Computed values

Compound, Symmetry, Case, Functional, Remark, Result
Ag2Bi2O2SSe, P4mm, -, HSE06+D3(BJ), -, calculated largest spacing between adjacent energy levels near the Fermi level 1.231 eV; calculated occupied-unoccupied gap 1.231 eV
ordered Sr0.75Ca0.25O, "Cmmm, No. 65", "substitutional barium on the calcium site (BaCa), 1 in every 4 substituted", hybrid DFT (HSE06), -, lattice parameter along the a axis 7.239 Å; unit cell dimension b 10.24 Å; lattice parameter c 3.616 Å; mean distance between the dopant and its 6 nearest neighbours 2.657 Å; per-atom volume change ΔV/V_0 2.803 %
(110) B1 CeN surface, -, film thickness 5.3 Å, optPBE-vdW, -, surface energy σ 1.96 J/m²
Nb2Ru6B, "Fm-3m, No. 225", -, PET-OMat-S (machine-learned potential), -, atomic volume 14.0 Å3/atom
TaNb3C5, "Cm, No. 8", -, mBEEF, doubtful: it includes the strain energy of another functional's geometry, enthalpy of mixing ΔH_mix from the I4/m end members Ta4C5 and Nb4C5 -0.145 meV atom⁻¹
MgV2O6, "C2/m, No. 12", "neutral interstitial neon (Ne(i)), 54-site supercell", hybrid DFT (HSE06), -, calculated largest spacing between adjacent energy levels near the Fermi level 4.181 eV; calculated occupied-unoccupied gap 4.181 eV
(100) BeCd2SeTe2 surface, "I-4m2, No. 119", film thickness 4.2 Å, rev-vdW-DF2, -, ionization energy 5.31 eV
Zr4Se2Te3S3, "Cm, No. 8", -, rVV10, -, bulk modulus 29 GPa
Rb3K3Cd6AsP5, "P31m, No. 157", -, LAK, -, calculated energy gap 0.79 eV
3C-SiC, F-43m, "V substituting for Si, 12.5% V", DFT (PBEsol), -, total spin moment per cell 1 μB; maximum local spin moment 0.749 μB
Ba4SrZn5, P4/mmm, -, DFT (PBEsol), without LO-TO splitting, highest optical phonon frequency at Γ 112 cm-1
La3CoAl3Si2, -, "(10-10) film, roughly 12 angstroms thick, using the ordered phase's crystallographic axes, outermost lanthanum atoms replaced by scandium", hybrid DFT (HSE06), -, work function Φ 3.85 eV
TiIrCuAl, F-43m, "(110) surface, 8.5 Å film", HISS+SOC, doubtful: it includes the strain energy of another functional's geometry, surface energy σ 1.96 J/m²
RhPtAl2, "Cmmm, No. 65", "neutral rhodium-on-platinum antisite (RhPt), 32 atoms per supercell, pure elements as reference", LAK, doubtful: it includes the strain energy of another functional's geometry, ΔE_f -0.29 eV
MgHg2Te3, Imm2, "(010) surface, 13.8 Å film", DFT (PBEsol), -, ionization energy 5.27 eV
Ti4AuC2As, P-6m2, "Ag substituting for Au, 1 in 4", vdW-DF-cx, -, N(E) within ~0.4 eV of E_F 0.657 states/eV per atom
YZnNiGe2, "I-4m2, No. 119", -, BEEF-vdW, -, N(E) within ~0.4 eV of E_F 0.257 states/eV per atom
MnFe, "P-3m1, No. 164", -, hybrid DFT (HSE06), -, calculated energy gap 0.00 eV
BiSbSeTe2, Cm, -, vdW-DF, doubtful: the gap is so narrow that the bands may be inverted, electron band mass 0.09 m₀
W2Ru5Co, "Amm2, No. 38", "substitutional tantalum on the tungsten site (TaW) (site 1 of 2), 1 in every 8 substituted", hybrid DFT (HSE06), doubtful: it includes the strain energy of another functional's geometry, energy of substitution -0.56 eV
(110) Ru3Pt5 surface, "P4/mmm, No. 123", film thickness 9.6 Å, DFT (r2SCAN), -, work function Φ 5.40 eV
ZnGa2SSe3, "P1, No. 1", "substitutional mercury on the zinc site (HgZn), 1 in every 5 substituted", DFT (r2SCAN), -, energy of substitution 1.27 eV
(110) IrGe surface, "Pnma, No. 62", film thickness 4.5 Å, DFT (PBEsol), -, N(E) within ~0.2 eV of E_F 0.780 states/eV per atom
SrY3In4, "P4/mmm, No. 123", "neutral vacant indium site (VIn), 32 atoms per supercell, pure elements as reference", DFT (PBEsol), doubtful, ΔE_f 1.49 eV
(010) MgZn4Se4Te surface, "Imm2, No. 44", film thickness 8.2 Å, SG4, -, electron affinity (EA) 3.66 eV
Ca2Cu3ZnGe4, "P-4m2, No. 115", "neutral germanium-on-copper antisite (GeCu) (5-fold site), 30-site supercell", DFT (r2SCAN), -, N(E) within ~0.4 eV of E_F 0.287 states/eV per atom
V4CuTe8, "F-43m, No. 216", -, DFT (r2SCAN), -, net magnetization 0.53 μB/atom
IrCu2Al9, "P4/mmm, No. 123", -, r2SCAN-L, -, N(E) within ~0.4 eV of E_F 0.331 states/eV per atom
γ2-Mn5Al8, -, -, DFT (r2SCAN), -, N(E) within ~0.4 eV of E_F 0.479 states/eV per atom; spin polarization near the Fermi level -24.87 %; maximum local spin moment 3.378 μB
FePt2Ni8, "C2/m, No. 12", -, HISS, "doubtful: the cells may be in different spin or electronic states, so their differences needn't come from the stated change", net magnetization 0.91 μB/atom
Pd2AgCu5, "I4/mmm, No. 139", "neutral vacant palladium site (VPd), 32 atoms per supercell, pure elements as reference", hybrid DFT (HSE06), doubtful: it includes the strain energy of another functional's geometry, ΔE_f 1.70 eV
(100) TaAlB surface, "Cmcm, No. 63", film thickness 6.6 Å, DFT (r2SCAN), -, average nearest-neighbour interatomic distance 2.194 Å; distance between the top and bottom atomic planes of the slab 5.115 Å; separation of the closest pair of atoms 1.696 Å